DFT results

We ran r²SCAN+rVV10 on the point defect Pd(Si) in 1T-SiTe2 (P-3m1, no. 164) (substitution level 1/9) and found that its substitution energy is -1.49 eV.
We ran HSE06 on the (010) surface of Pd3Cu2In (Cmmm, no. 65) (film 12.3 angstroms in thickness) and found that its work function is 4.45 eV.
We ran HSE06 on the (100) surface of ScZrTe (P4/nmm) (12.2 Å film) and found that its work function is 3.38 eV.
When the (010) surface of NbMo5 (C2/m) (4.5 Å film) is calculated with r2SCAN, the density of states within about 0.2 eV of the Fermi level is 1.144 states/eV per atom.
We ran PBEsol on the point defect V(Zr)[0] (site 1 of 4) in Zr4NbCN4 (Cm, no. 8) (30-site supercell, all Δμ = 0 relative to the elemental phases) and found that its defect formation energy is 3.75 eV.
We ran r2SCAN on the point defect Ni(Cu)[0] (next to 11 Cu and 1 Ni) in CoNi2Cu5 (Pm, no. 6) (32-site supercell) and found that its mean outward shift of the defect site's first shell of neighbours is -0.011 Å and its largest shift of a host atom is 0.016 Å.
We ran PBEsol on the (11-20) surface of Pr2O2S (P-3m1) (3.9 Å film) and found that its calculated band gap is 0.00 eV.
We ran r2SCAN on Ba substituting for Sr in infinite-layer SrCuO2 (P4/mmm) (1 in 8) and found that its substitution energy is 0.71 eV.
When Sc4C2F (R-3m) is calculated with BEEF-vdW, the calculated band gap is 0.00 eV.
When the (010) surface of Ca2Cu2Ga (C2/c, no. 15) (film 11.1 angstroms in thickness) is calculated with r²SCAN+D3(BJ), the density of states within about 0.2 eV of the Fermi level is 0.585 states/eV per atom.
We ran rVV10 on the point defect Ag(Zn) (site 3 of 3) in Zn3Mo2O9 (P2_1/m, no. 11) (substitution level 1/6) and found that its calculated widest gap near the Fermi level is 2.212 eV and its calculated gap between filled and empty levels is 0.560 eV.
When ordered Ge0.75Si0.25 (P2_1/m, no. 11) is calculated with sX-LDA, the calculated smallest direct gap is 0.213 eV.
When the (010) surface of Rh5Cu (C2/m, no. 12) (film 7.5 angstroms in thickness) is calculated with r²SCAN+D3(BJ)-ATM, the surface energy is 2.70 J/m².
We ran PBEsol on the point defect Ag(i)[0] in Ag3GaBi3S8 (R-3m, no. 166) (30-site supercell) and found that its density of states within about 0.4 eV of the Fermi level is 0.206 states/eV per atom.
When the point defect Hf(Sr) in Sr2CoPdN (P4/mmm, no. 123) (substitution level 1/12) is calculated with r2SCAN, the density of states within about 0.4 eV of the Fermi level is 0.449 states/eV per atom.
We ran PBEsol on SrCaRuH6 (F-43m, no. 216) and found that its energy of formation is -0.65 eV per atom.
When Br substituting for Se (6-fold site) in Nb3Se4 (P63/m) (1 in 24) is calculated with SOGGA11, the density of states within about 0.4 eV of the Fermi level is 0.425 states/eV per atom.
We ran PBEsol+D3(BJ) on the (110) surface of CsKSiH6 (F-43m) (5.7 Å film) (remark: doubtful: it includes the strain energy of another functional's geometry) and found that its surface energy is 0.32 J/m².
We ran HSE06 on the point defect Ba(Ca) in CaTaAs2 (R-3m, no. 166) (substitution level 1/7) and found that its density of states within about 0.4 eV of the Fermi level is 0.330 states/eV per atom.
We ran r²SCAN+rVV10 on the (110) surface of ZrNiCuAl (F-43m, no. 216) (film 8.6 angstroms in thickness) and found that its work function is 4.03 eV.
When the point defect Ge(In) (site 1 of 4) in In4Al3P6As (R3m, no. 160) (substitution level 1/12) is calculated with r²SCAN+D3(BJ) (remark: doubtful: the moment doesn't fit the electron count, so bands are partly filled on this k-mesh), the net spin moment of the cell is 0.875 μB and the largest spin moment on one atom is 0.126 μB.
When the point defect Zr(Al)[0] in ZrRuAl (P31m, no. 157) (27-site supercell) is calculated with rev-vdW-DF2, the density of states within about 0.4 eV of the Fermi level is 0.665 states/eV per atom.
When the point defect V(Ca)[0] in SrCaAg (I4mm, no. 107) (27-site supercell) is calculated with r2SCAN, the density of states within about 0.4 eV of the Fermi level is 0.836 states/eV per atom.
When the (010) surface of CoCu3 (C2/m) (4.9 Å film) is calculated with PBEsol, the density of states within about 0.2 eV of the Fermi level is 0.999 states/eV per atom and the largest spin moment on one atom is 1.725 μB.